Computed values

## MnRu2In3 intermetallic (space group P4/mmm, #123)
r²SCAN results
longitudinal acoustic velocity (polycrystalline average): 4.749 km s⁻¹
polycrystalline shear wave velocity: 2.609 km s⁻¹
elastic Debye temperature θ_D: 337.6 K

## IrRu7 intermetallic (space group Fm-3m, #225)
MACE-MPA-0 (machine-learned potential) results
longitudinal acoustic velocity (polycrystalline average): 6.978 km s⁻¹
polycrystalline shear wave velocity: 4.153 km s⁻¹
elastic Debye temperature θ_D: 566.8 K

## Ir7Zn intermetallic (space group Fm-3m, #225)
SevenNet-0 (machine-learned potential) results
longitudinal acoustic velocity (polycrystalline average): 4.318 km s⁻¹
polycrystalline shear wave velocity: 1.758 km s⁻¹
elastic Debye temperature θ_D: 242.9 K

## Pd7Al intermetallic (space group Fm-3m, #225)
GFN1-xTB (tight binding) results
longitudinal acoustic velocity (polycrystalline average): 4.064 km s⁻¹
polycrystalline shear wave velocity: 1.491 km s⁻¹
elastic Debye temperature θ_D: 202.5 K

## strontium hexaboride (space group Pm-3m, #221)
r²SCAN results
longitudinal acoustic velocity (polycrystalline average): 9.530 km s⁻¹
polycrystalline shear wave velocity: 5.896 km s⁻¹
elastic Debye temperature θ_D: 883.5 K
measured: Debye temperature = 889 K

## CuIn4GaO8 (copper indium gallium oxide) (space group F-43m, #216)
MACE-MPA-0 (machine-learned potential) results
longitudinal acoustic velocity (polycrystalline average): 5.370 km s⁻¹
polycrystalline shear wave velocity: 2.741 km s⁻¹
elastic Debye temperature θ_D: 387.0 K

## Ca6Tl2O (calcium thallium oxide) (space group Fm-3m, #225)
SevenNet-l3i5 (machine-learned potential) results
longitudinal acoustic velocity (polycrystalline average): 3.156 km s⁻¹
polycrystalline shear wave velocity: 1.803 km s⁻¹
elastic Debye temperature θ_D: 195.7 K

## MnCrB8 (space group P2/m)
r²SCAN results
longitudinal acoustic velocity (polycrystalline average): 12.05 km s⁻¹
polycrystalline shear wave velocity: 7.835 km s⁻¹
elastic Debye temperature θ_D: 1322 K

## V2Cu3Pd3 (space group Fmmm)
r²SCAN results
longitudinal acoustic velocity (polycrystalline average): 4.888 km s⁻¹
polycrystalline shear wave velocity: 2.305 km s⁻¹
elastic Debye temperature θ_D: 322.7 K

## MgIrRuMnC (space group Pmmm, #47)
r²SCAN results
remark: not the ground state
longitudinal acoustic velocity (polycrystalline average): 5.690 km s⁻¹
polycrystalline shear wave velocity: 3.064 km s⁻¹
elastic Debye temperature θ_D: 431.2 K

## PtSTe (space group F-43m, #216)
PET-OMAD-S (machine-learned potential) results
longitudinal acoustic velocity (polycrystalline average): 3.287 km s⁻¹
polycrystalline shear wave velocity: 1.665 km s⁻¹
elastic Debye temperature θ_D: 191.2 K

## Mn3Se4 (manganese selenide) (space group Fd-3m, #227)
SevenNet-0 (machine-learned potential) results
remark: not the ground state
longitudinal acoustic velocity (polycrystalline average): 3.872 km s⁻¹
polycrystalline shear wave velocity: 1.984 km s⁻¹
elastic Debye temperature θ_D: 235.7 K

## Pt3AlNi4 intermetallic (space group Pmm2, #25)
GGA-PBEsol results
longitudinal acoustic velocity (polycrystalline average): 4.888 km s⁻¹
polycrystalline shear wave velocity: 2.360 km s⁻¹
elastic Debye temperature θ_D: 339.1 K

## LiNi2 intermetallic (space group Pnma, #62), constrained to the MgNi2 lattice
r²SCAN results
longitudinal acoustic velocity (polycrystalline average): 3.884 km s⁻¹
polycrystalline shear wave velocity: 2.044 km s⁻¹
elastic Debye temperature θ_D: 294.6 K

## Ti6Ga2O (titanium gallium oxide) (space group Fm-3m, #225)
MACE-MPA-0 (machine-learned potential) results
longitudinal acoustic velocity (polycrystalline average): 6.295 km s⁻¹
polycrystalline shear wave velocity: 2.925 km s⁻¹
elastic Debye temperature θ_D: 396.8 K

## As2Ir2O7 (space group Fd-3m)
MACE-MPA-0 (machine-learned potential) results
longitudinal acoustic velocity (polycrystalline average): 5.639 km s⁻¹
polycrystalline shear wave velocity: 2.963 km s⁻¹
elastic Debye temperature θ_D: 439.4 K